Simulation summary

1. BiSb3P4S4 (P1): HSE06+D3 calculated band-gap energy 1.55 eV